triclinic RbPdAuCl4 [#2] | r2SCAN | formation energy from the elements -0.99 eV/atom
Ruddlesden–Popper Sr3Co2O5Cl2 | r2SCAN | formation energy from the elements -2.28 eV/atom
hexagonal UZr2 [#187] | r2SCAN | formation energy from the elements 0.15 eV/atom
monoclinic Ca2Fe2Mo3O9 [#8] | r2SCAN+U | formation energy from the elements -2.20 eV/atom